Simulation summary

At the r²SCAN+rVV10 level, triclinic C4H3Cl4O4Rb (space group P-1, #2) shows a calculated smallest direct band-gap energy Eg,dir of 4.52 eV.
According to DFT-HSE06, orthorhombic Y3AlSe6 (space group Cmc21, #36) has a calculated smallest direct band-gap energy Eg,dir of 2.62 eV and a calculated band gap with SOC of 2.57 eV.
According to DFT-HSE06, Li2Pb3NpSe6 (space group C2/m) has a calculated smallest direct band-gap energy Eg,dir of 1.61 eV.
At the DFT-HSE06 level, monoclinic Zr2Se3 (space group P21/m, #11) shows a calculated smallest direct band-gap energy Eg,dir of 0.40 eV, a calculated band gap with SOC of 0.09 eV and a calculated Eg^dir (with SOC) of 0.41 eV.
At the DFT-HSE06 level, monoclinic CuMg(SO4)2 (space group P21/c, #14) shows a calculated smallest direct band-gap energy Eg,dir of 4.07 eV.
At the DFT-HSE06 level, triclinic C20H40CuN6O6 (space group P-1, #2) shows a calculated smallest direct band-gap energy Eg,dir of 4.31 eV.
According to DFT-HSE06, Na2RaSnS4 (space group I-42m) has a calculated smallest direct band-gap energy Eg,dir of 3.52 eV, a calculated band gap with SOC of 3.48 eV and a calculated Eg^dir (with SOC) of 3.48 eV.
According to DFT-HSE06, tetragonal CsY(BH4)4 (space group I41/a, #88) has a calculated smallest direct band-gap energy Eg,dir of 7.42 eV and a calculated band gap with SOC of 7.40 eV.